4H-silicon carbide, defect pair of the H interstitial and the H interstitial, 4H polytype, charge -1, spin 1/2, about C1 symmetry, nucleus: H with 4 Si at 1.79 to 1.83 Å, part of the defect, 3.81 Å from the atom with the most spin by PBEsol on HSE06 geometries (remark: this charge is never the stable one) → ¹H Fermi contact coupling 41.4 MHz, ¹H anisotropic hyperfine constant b (A∥ = a + 2b) 0.99 MHz, spin-up minus spin-down electron count in the atom's Voronoi cell 0.020 electrons
germanium (space group Fd-3m) substitutionally doped with indium to 6.8×10²⁰ atoms/cm³ (1.56 atomic percent), non-SOC calculation, ordered array of neutral impurities, host at its undoped r2SCAN lattice constants, conduction band edge defined at L by TASK on r2SCAN geometries (remark: not checked against measurements) → doped-to-undoped band velocity ratio at the Fermi surface, corrected for supercell band folding 0.99, unfolded spectral weight at the Fermi wave vector kF 87 %, fraction of the band's weight on indium at the Fermi surface 4.7 %, fraction of the band on the replaced host atom prior to doping, at the Fermi surface 1.6 %
InGaZnO₄ in the amorphous state, Ga atom (bonded to 4 O; 2.95 Å from the defect) at an O vacancy (charge 0; the missing O was bonded to 3 In and 1 Zn; nearest metals In at 1.3 Å, In at 2.1 Å, Zn at 2.2 Å, In at 2.9 Å and Ga at 3.0 Å) by HSE06 on r2SCAN geometries (remark: such values missed their lab check; a learned potential made the glass) → C_Q (e²qQ/h) of ⁷¹Ga -14.5 MHz
monoclinic CuAl (C2/m), antisite Cu on the Al sublattice, monoclinic cell with β = 125°, site of point symmetry m and multiplicity 4, lowest such form identified by PBEsol + dilute-defect thermodynamics with r2SCAN vibrations (remark: not checked against measurements) → log10 of the equilibrium defect site fraction (per lattice site) at 400 °C, on-stoichiometry -6.1, log10 of the equilibrium defect site fraction (per lattice site) at 400 °C, 0.2 at.% Al excess -7.3, log10 of the equilibrium defect site fraction (per lattice site) at 400 °C, 0.2 at.% Cu excess -5.1
α-cristobalite SiO₂ (101) with silanol number αOH = 4.9 nm⁻² (single silanols), O atom (in C7H11HfO2; bonded to C and Hf; accepting an H bond from O) of the adsorbed product of the step O-Hf(MeCp)2(OMe)* + H2O → O-Hf(MeCp)(OH)(OMe)* + MeCpH (earlier: Hf(MeCp)2Me(OMe) binds at O-H and loses Me as CH4), 0.61 nm⁻² coverage by PBEsol ΔSCF on r2SCAN+rVV10 geometries (remark: its lab check passed, but had no case like this; the product may have lower forms) → O 1s core-electron binding energy (CEBE) from the adsorbate-free substrate's vacuum level on a scale anchored to one measured line 537.40 eV, O 1s binding energy shift relative to the substrate peak -0.54 eV
SiON wet-etch step in which F⁻ cleaves the Si-N bond of the model cluster Si(OSiH₃)₃-NHSiH₃ in water, 3 additional explicit water molecules, 1 M etchant, associative mechanism by ωB97M-V/C-PCM//B3LYP-D4 (remark: this method missed its lab check) → Gibbs free energy of association of the separated reactants into the reactant complex at 25 °C 33.9 kJ mol⁻¹, Gibbs free energy of the first transition state (Si-O bond formation and H transfer) relative to the separated reactants at 25 °C 74.0 kJ mol⁻¹, relative Gibbs energy of intermediate 1 (adduct, 25 °C, separated reactants = 0) 54.8 kJ mol⁻¹, Gibbs energy ΔG at 25 °C of transition state 2 (2 hydrogen transfers) referenced to infinitely separated reactants 82.6 kJ mol⁻¹, Gibbs free energy of the second intermediate (adduct) relative to the separated reactants at 25 °C 32.1 kJ mol⁻¹, free energy of the Si–F bond-forming transition state TS3 relative to the isolated reactants at 25 °C 71.9 kJ mol⁻¹
Ru(0001) with 6.0 Cl/nm² on the terrace, etch step *RuOCl + *Cl → RuOCl2(g) (the Ru is an adatom, and takes Cl from the terrace), 1.01 nm² supercell by r2SCAN+rVV10 (remark: not checked against measurements) → ΔE_rxn (to adsorbed products) 0.00 eV
Si(ads) on CoSi₂(111) with Si termination, supercell area of 1.12 nm² by rev-vdW-DF2 (remark: lies above a mixture of thinner and denser layers in rev-vdW-DF2) → Φ(θ = 2.7 nm⁻²) 4.78 eV, q_Bader per adsorbate (average, 2.7 nm⁻²) 0.22 e, Φ(θ = 5.4 nm⁻²) 4.83 eV, q_Bader per adsorbate (average, 5.4 nm⁻²) 0.08 e, Φ(θ = 8.1 nm⁻²) 4.79 eV, q_Bader per adsorbate (average, 8.1 nm⁻²) 0.06 e
dimerized Ge(100)-(2×1) surface saturated with one H atom per dimer atom, reaction Ge-H* + SiH2Cl2 → Ge-Cl* + SiH3Cl, surface cell area 1.28 nm² by HSE06-D3(BJ)//r2SCAN+rVV10 (remark: r2SCAN+rVV10 missed its lab check on barriers) → Ea from the adsorbed state 1.34 eV, transition-state energy relative to the separated reactants 0.90 eV
AlF₃ (amorphous), ligand transfer F* + Hhfac → hfac* + HF, which hands hfac to a top Al atom (originally bonded to 5 F), 1.39 nm² supercell by r2SCAN+rVV10 (remark: not checked against measurements; one site of one small amorphous model) → adsorption energy before reaction (negative if bound) -1.80 eV, ΔE from separated reactants to adsorbed products, prior to desorption -0.19 eV, reaction energy from the separated reactants to the separated products, in the surface's lowest form found -0.40 eV
Ge2O≡Si• center near the interface of HfO₂/SiO₂ with Si₀.₇₅Ge₀.₂₅(001) coherently strained to Si, 0.4 Å into the Si0.75Ge0.25 from interface 4, the lower (001) face of Si0.75Ge0.25 against SiO2, total charge 0, reaction: Si-H + HF → Si-F + H2 by r2SCAN+rVV10 + transition-state theory with a kT/h prefactor (remark: one path at one site in one model; not checked against measurements) → log₁₀ of the forward reaction rate (s⁻¹) including zero-point energy at 125 °C -10.1, log₁₀ of the forward reaction rate (s⁻¹) including zero-point energy at 400 °C -0.5
dissociation of adsorbed CH₃OH into adsorbed CH₃O and H on Mo(110) with 2.3 preadsorbed Cp ligands per nm², supercell area of 1.75 nm² by RPBE//rev-vdW-DF2 (remark: the barrier may be too high, as the path starts above the reactants' lowest state; any barrier to entering the layer is left out) → transition-state energy referenced to the vapor-phase reactant 0.56 eV
reaction RhO(Cp)* → Rh(Cp)* + O* on Rh(211) by RPBE//rev-vdW-DF2 (remark: a bond is so stretched that an adsorbate may be little more than its pieces; the barrier may be far too high, as the path may not begin at the reactant's lowest pose) → barrier height from the adsorbed reactant to the transition state 0.49 eV
gas-phase abstraction Ir(MeCp)(cod) + CH3 → Ir(cyclo[C(CH2)CHCHCHCH])(cod) + CH4, cod: 1,5-cyclooctadiene by transition-state theory with Eckart tunneling on PBE0-D3(BJ)//ωB97X-D3(BJ) (remark: not checked against measurements) → log10 k at 100 °C (high-pressure limit, k in cm³ molecule⁻¹ s⁻¹) -17.1, log10 k at 200 °C (high-pressure limit, k in cm³ molecule⁻¹ s⁻¹) -16.5, log10 k at 300 °C (high-pressure limit, k in cm³ molecule⁻¹ s⁻¹) -16.1, log10 k at 400 °C (high-pressure limit, k in cm³ molecule⁻¹ s⁻¹) -15.7
wurtzite-structure GaN with 8.33% of its cation sites occupied by Dy, cell and ions relaxed to zero stress, one Ga₄₄Dy₄N₄₈ SQS cell, single ferroelectric domain by DFT-r2SCAN (remark: not checked against measurements) → piezoelectric tensor component e33 1.00 C m⁻², piezoelectric tensor component e31 -0.46 C m⁻², piezoelectric tensor component e15 -0.28 C m⁻², effective piezoelectric stress coefficient e31,f of a clamped film -0.78 C m⁻²
the reaction (EtCp)* → cyclo[C(CHCH3)CHCHCHCH]* + H* on Ni-terminated δ-Ni2Si(100) (axes b < a < c) by harmonic transition-state theory on rev-vdW-DF2 (remark: this method missed its lab check on barriers) → log₁₀ of the forward rate constant kf (s⁻¹) at 200 °C 8.4, log₁₀ of the forward rate constant kf (s⁻¹) at 300 °C 9.2, log₁₀ of the forward rate constant kf (s⁻¹) at 400 °C 9.7, base-10 logarithm of the per-site reverse rate constant in s⁻¹ at 300 °C and unit coverages 7.4
gallium arsenide, missing Ga atom, charge -2, spin 1/2, about C3v symmetry, nucleus: As with 4 Ga at 2.45 to 2.48 Å, 4.03 Å from the atom with the most spin, mean of 3 alike by DD-PBE0 on HSE06 geometries (remark: sensitive to the k-mesh; the isotropic part lacks core polarization) → ⁷⁵As isotropic hyperfine coupling constant a_iso 21.3 MHz, ⁷⁵As anisotropic hyperfine constant b (A∥ = a + 2b) 16.8 MHz
transition structure for Mo(SiH₃O)(OH)Cl₂ formation by gas-phase addition of SiH₄ to MoO₂Cl₂, singlet reaction channel by ωB97X-D3(BJ) → magnitude of the imaginary wavenumber 1392 1/cm, r(Mo–Si) for the extra bond linking the two reactants 3.34 angstrom, Mayer bond index of the additional Mo–Si bond joining the two reactants 0.26, r(Mo–H) for the extra bond linking the two reactants 2.38 angstrom, Mayer bond index of the additional Mo–H bond joining the two reactants 0.14, sum of Hirshfeld atomic charges Σq over the fragment from reactant 1 -0.05 e
bare TiN(100) surface, reaction Ru(chd)(CO)3 → Ru(chd)(CO)2* + CO* (Ru(chd)(CO)3 = tricarbonyl(1,3-cyclohexadiene)ruthenium) at a full inhibitor layer of acetic acid (bound by AcOH → C2H3O2* + ½ H2; 5.6 per nm²), surface cell area 1.78 nm² by rev-vdW-DF2//r2SCAN+rVV10 (remark: not checked against measurements; from a constrained structure, not a true saddle) → transition-state energy relative to the separated reactants 3.54 eV, TS energy on the inhibited surface relative to that on the uninhibited surface, each at its best site 4.00 eV
β-Ga₂O₃(010), hydroxylated, terminal OH 5.8 nm⁻², bridging OH 5.8 nm⁻², reaction O-H* + InCl3 → O-InCl2* + HCl (first ligand exchange), 1.37 nm² supercell by RPBE//r2SCAN+rVV10 (remark: not checked against measurements) → adsorption energy before reaction (negative if bound) -0.09 eV, energy change on going from the separated reactants to the separated products 0.73 eV, ΔE_rxn from the separated reactants to the separated products, at the most favourable site found -0.43 eV
molecular H₂ trapped interstitially in an amorphous In/Ga/Zn oxide, In:Ga:Zn = 2:3:1, average over void-adjacent sites, EF = EC, referenced to gas-phase H₂ by DFT-HSE06 (remark: a learned potential made the glass; not checked against measurements) → energy of formation at charge 0 with H₂ remaining intact 0.27 eV
an isolated pair of neutral C and Sr atoms, lowest electronic state found, relative to the separate atoms by scalar-relativistic CCSD(T) (remark: not checked against measurements) → interaction energy ΔE_int at 0.125 Å 10663.9 eV, interaction energy ΔE_int at 0.15 Å 7689.2 eV, interaction energy ΔE_int at 0.2 Å 4459.0 eV, interaction energy ΔE_int at 0.25 Å 2889.6 eV, interaction energy ΔE_int at 0.3 Å 1963.2 eV, interaction energy ΔE_int at 0.35 Å 1352.2 eV
an interstitial N2 molecule in amorphous In-Ga oxide (In:Ga = 1:2), at a site beside a void where it rests at charge 0 as an N2 molecule, with N bonded to no metal, and N bonded to no metal, Fermi level at the conduction band minimum, against N2 gas by DFT-r2SCAN (remark: a learned potential made the glass; not checked against measurements; without dispersion; one site in one model) → formation energy in charge state 0 1.17 eV
a-InGaZnO (In:Ga:Zn = 3:2:1), random atom, no defects introduced by r2SCAN ΔSCF (remark: not checked against measurements; a learned potential made the glass) → mean O 1s binding-energy shift of the 4 sites coordinated by 2 In and 1 Ga, referenced to the mean for O in the defect-free film -0.03 eV, mean O 1s binding-energy shift of the 3 sites coordinated by 3 In and 1 Ga, referenced to the mean for O in the defect-free film 0.07 eV, Zn 2p BE shift vs. the defect-free film's Zn mean (average of 4 sites) -0.02 eV, Zn 2p core-level binding energy shift relative to the Zn average in the defect-free film (minimum over 4 sites) -0.28 eV, Zn 2p core-level shift (CLS) from the mean Zn 2p BE of the defect-free film, maximum across 4 sites 0.23 eV, dispersion (1 s.d.) of zinc 2p core-level shifts among 4 sites 0.22 eV
sapphire (alumina), P-for-O substitution, spin state with total moment 1 μB for defect charge +2 and 0 μB for defect charge +1, metastable form of the defect at charge +1 by DFT-HSE06 (remark: one charge is never the lowest (negative U)) → configuration-coordinate difference ΔQ between the q = +2 and q = +1 equilibrium geometries 2.30 amu^½ Å, ΔR_max between charge states +2 and +1 0.24 angstrom
orthorhombic YNiGe (Pnma), structure optimized with r2SCAN, axes chosen so that c > a > b by r2SCAN + Boltzmann transport with a constant mean free path (remark: not checked against measurements) → orbital magnetoresistance with the field perpendicular to the current (three-axis average, field × mean free path = 100 T nm) 2.3 %, orbital magnetoresistance with the field perpendicular to the current (three-axis average, field × mean free path = 1000 T nm) 47 %, longitudinal orbital MR (three-axis average, field × mean free path = 100 T nm) 1.3 %, longitudinal orbital MR (three-axis average, field × mean free path = 1000 T nm) 23 %
ZrReSi (P-62m), r2SCAN structure by HSE06 + Boltzmann transport with a constant mean free path (remark: the same calculation in r2SCAN missed its lab check; so anisotropic that a polycrystal's value can lie far from the mean) → Hall carrier density at 295 K from the absolute value of the average Hall coefficient 0.339 ×10²² cm⁻³, Hall-effect mobility at 295 K per nm of carrier mean free path 4.94 cm²/Vs
gas-phase dissociative electron attachment e⁻ + SeMe(NCO) → Se(NCO)⁻ + CH3 by CCSD(T)//ωB97X-D3(BJ) (remark: not checked against measurements) → thermochemical threshold at 0 K -0.03 eV
gallium nitride, Si-for-N substitution, charge 0, spin 1/2, about C1 symmetry, nucleus: N with 4 Ga at 1.93 to 1.97 Å, 3.26 Å from the atom with the most spin by DD-PBE0 on HSE06 geometries → ¹⁴N Fermi contact hyperfine constant 11.3 MHz, ¹⁴N anisotropic hyperfine constant b (A∥ = a + 2b) 3.86 MHz, CQ(¹⁴N) 0.34 MHz, spin-up minus spin-down electron count in the atom's Voronoi cell 0.073 electrons
clean m-ZrO₂(1̄11), C atom (in C5HF6O2; bonded to H and 2 C) of reacted hexafluoroacetylacetone (enol) (split into C5HF6O2 (on Zr) and H (on O)), 0.75 nm⁻² coverage by HSE06 ΔSCF on r2SCAN+rVV10 geometries (remark: its lab check passed, but had no case like this; other products may be lower) → C 1s core-electron binding energy (CEBE) from the adsorbate-free substrate's vacuum level on a scale anchored to one measured line 290.36 eV
NiSi (Pnma), MnP-type structure, axes b < a < c, in biaxial tension in (010), equal strains in the plane, free along its normal by DFT-PBEsol (remark: not checked against measurements; the functionals may not fail in the same way; not well converged with the k-mesh, so an early peak may not be real; the crystal gives way abruptly) → biaxial σ_ideal (true stress, first peak) 2.78 GPa, biaxial engineering strain at peak stress 2.8 %
bare W(110), S atom (in CH3S; bonded to C, and to 3 W of the surface) of reacted MeSH (split into CH3S (on W) and H (on W)), coverage 0.88 per nm² by r2SCAN on r2SCAN+rVV10 geometries (remark: other products may be lower) → Bader charge on S in the ground state -0.69 e, q_Bader(S) with the core hole (hole charge included) -0.59 e, core-hole-induced increase in the adsorbate's Bader electron count (overestimates CT) 0.78